DFT results

gaseous IrOF⁺, doublet, cation of: fluorooxoiridium; ωB97X-D3(BJ); Hirshfeld charge on Ir 0.99 e; Hirshfeld charge on O 0.06 e; Hirshfeld charge on F -0.04 e; spin population (Hirshfeld) of the iridium atom 0.92; spin population (Hirshfeld) of the oxygen atom 0.07; spin population (Hirshfeld) of the fluorine atom 0.01
intermetallic LiRhGa2 (No. 225); r²SCAN (remark: not checked against measurements); AFS (sum of spin-up and spin-down) 37.3 Å⁻²; average carrier speed at the Fermi level 9.60 ×10⁵ m/s; electronic density of states at the Fermi energy, N(EF) 0.341 states/(eV atom)